Calculated properties

* La₂Ir₄InGa₃ (P-4m2, No. 115), ruthenium incorporated on the iridium sublattice (RuIr) (site 1 of 3), doped with 25% ruthenium: hybrid DFT (HSE06) density of states within about 0.4 eV of the Fermi level 0.361 states/eV per atom
* Pd6NiAg (P4/mmm), neutral Ni-on-Pd antisite (next to 2 Ag, 2 Ni and 8 Pd), 32-atom cell: hybrid DFT (HSE06) (remark: doubtful: the cells may be in different spin or electronic states, so their differences needn't come from the stated change) density of states within about 0.4 eV of the Fermi level 0.419 states/eV per atom, spin polarisation near the Fermi level -41.23 %, net spin moment of the cell 13.21 μB, largest spin moment on one atom 1.532 μB
* MgNb₂Ir₃ (P4/mmm, No. 123), (110) surface plane, film thickness 8.3 Å: DFT (PBEsol) (remark: doubtful) density of states within about 0.2 eV of the Fermi level 0.809 states/eV per atom
* potassium indium tungstate (P-3m1, No. 164), neutral hydrogen interstitial defect (Hᵢ), supercell of 36 atoms: hybrid DFT (HSE06) (remark: doubtful: two programs disagree under PBEsol) largest spin moment on one atom 0.384 μB